First-principles data

According to r2SCAN+rVV10, Na4EuSi2Po6 [C2] has a formation energy per atom of -0.7 eV atom⁻¹. According to r²SCAN, rhombohedral copper cobalt selenide (Cu3Co3Se8) [R-3m] has a volume of 18 Å³ per atom. At the r²SCAN level, orthorhombic lanthanum aluminum germanide (La3Al3Ge2) [Cmcm] shows a stiffness matrix element C11 of 124 GPa, a stiffness matrix element C12 of 48.9 GPa, a stiffness matrix element C13 of 42.9 GPa, a stiffness matrix element C22 of 125 GPa, a stiffness matrix element C23 of 22.6 GPa and a stiffness matrix element C33 of 131 GPa. According to HSE, Li2CaNb2O7 [Imm2] has a calculated lowest direct bandgap of 4.41 eV and a bandgap calculated with spin–orbit coupling (SOC) of 3.77 eV. According to r²SCAN, cubic aluminum neptunium fluoride (AlNpF6) [Fm-3m] has a formation energy per atom of -3.9 eV atom⁻¹. According to r²SCAN, tetragonal Ta-Cu-Zn compound TaCu4Zn5 [P4/mmm] has a mean Bader atomic volume of tantalum of 16.6 Å3, a mean Bader atomic volume of copper of 12.7 Å3 and a mean Bader atomic volume of zinc of 12.7 Å3. According to r²SCAN, hexagonal W-Ru compound WRu7 [P-6m2] has a volume of 14 Å³ per atom. According to r²SCAN, orthorhombic cesium selenide (Cs2Se3) [Cmc2_1] has a r²SCAN bandgap excluding SOC of 1.04 eV. At the r²SCAN level, tetragonal Fe-Ru-Rh compound FeRuRh6 [P4/mmm] shows a number of electrons in occupied 3d states per Fe atom of 6.4, a mean energy of the filled iron 3d states measured from the Fermi level of -3.72 eV, a number of electrons in occupied 4d states per Ru atom of 7.1, a mean energy of the filled ruthenium 4d states measured from the Fermi level of -3.15 eV, a number of electrons in occupied 4d states per Rh atom of 8.2 and a mean energy of the filled rhodium 4d states measured from the Fermi level of -3.08 eV. At the r²SCAN level, tetragonal Ta-Pd-Ag compound TaPd5Ag2 [I4/mmm] shows a plasma frequency ωp of 3.67 eV, a Fermi velocity vF (rms) of 4.94 ×10⁵ m/s, a ρ0λ product of 20.8 ×10⁻¹⁶ Ω m², a min. plasma freq. of 3.54 eV, a max. plasma freq. of 3.73 eV and a figure of merit ρλ along the optimal transport axis of 19.5 ×10⁻¹⁶ Ω m². According to r2SCAN+rVV10, trigonal francium bismuth chloride (Fr3Bi2Cl9) [P-3m1] has a me* of 0.67 m0. According to r2SCAN+rVV10 shifted to the HSE06 gap, monoclinic cesium copper mercury chloride (Cs2Cu2HgCl6) [C2/m] has a long-wavelength refractive index of 2.09, a clamped-ion dielectric permittivity ε(∞) of 4.39, a refractive index at 589 nm of 2.18, an optical anisotropy Δn in the long-wavelength limit of 0.144, a double refraction for 589 nm light of 0.096 and a photon energy at which the direct absorption coefficient reaches 1 μm⁻¹ of 1.51 eV. According to r2SCAN+rVV10, tetragonal EuYb2SbBr3 [P4/mmm] has an average Bader charge of Eu of 1.40 e, an average Bader charge of Yb of 1.46 e, an average Bader charge of Sb of -1.85 e and an average Bader charge of Br of -0.83 e. At the r²SCAN level, monoclinic sodium silver fluoride (NaAgF5) [C2/c] shows an ε1 at 633 nm of 1.7 and an ε″(633 nm) of 0.38. At the r2SCAN+rVV10 level, trigonal cesium calcium terbium chloride (CsCaTbCl6) [P312] shows a volume of 35 Å³ per atom. According to r2SCAN shifted to the HSE06 gap, tetragonal PmAsO4 [I4_1/amd] has an ordinary-ray index of refraction at a wavelength of 589 nm of 1.78 and a nc(589 nm) of 1.87. At the r²SCAN level, monoclinic copper zinc germanide (Cu6Zn5Ge) [P2/m] shows a minimum Cu–Zn interatomic distance of 2.54 Å and a minimum Cu–Ge interatomic distance of 2.57 Å. According to r2SCAN shifted to the HSE06 gap, monoclinic thulium ruthenium fluoride (TmRuF7) [P2_1/m] (remark: 4f levels left out) has a calculated blueshift of the absorption onset from the bandgap of 1.51 eV, a photon energy at which the direct absorption coefficient reaches 10 μm⁻¹ of 4.12 eV, an α at 589 nm (direct transitions only) of 0.00 per μm and a theoretical maximum power conversion efficiency of a 0.5 μm thick solar cell from direct absorption of 0.8 %. At the r²SCAN level, La4YSn3 [I4/mcm] shows a minimum Y–Sn interatomic distance of 3.19 Å, a shortest Sn–Sn bond length of 3.20 Å and a minimum La–Sn interatomic distance of 3.37 Å. According to r²SCAN, V7Ir [I4/mmm] has a width of the photon-energy range with hyperbolic dispersion of 0.00 eV and a mean imaginary dielectric constant ε₂ due to interband transitions at wavelengths of 800 to 2500 nm of 55. At the r²SCAN level, Sc3RhPd2Sn3 [P-62m] shows a worst-axis resistivity scaling figure of merit ρ0 × λ of 229 ×10⁻¹⁶ Ω m². According to r²SCAN, orthorhombic Sc-Pt-Ga compound Sc2PtGa3 [Fmmm] has an interband contribution to ε2 at 3 eV of 16 and an interband contribution to ε2 at 5 eV of 11. According to r2SCAN+U shifted to the HSE06 gap, orthorhombic MnFe(PO4)2 [Pmc2_1] has a long-wavelength refractive index of 1.87, a clamped-ion dielectric permittivity ε(∞) of 3.50, a refractive index at 589 nm of 1.94, an optical anisotropy Δn in the long-wavelength limit of 0.080, a double refraction for 589 nm light of 0.098 and an Abbe value of 13. At the r²SCAN level, the 121Sb Mössbauer parameters of trigonal K2Ga2Sb2O7 [P-3m1] shows an isomer shift (IS) at the Sb site relative to InSb of -1.00 mm/s, a Mössbauer quadrupole coupling of antimony of 14.97 mm/s, a Vzz at the Sb nucleus of -34.1 ×10²¹ V/m² and a ηQ(Sb) of 0.00.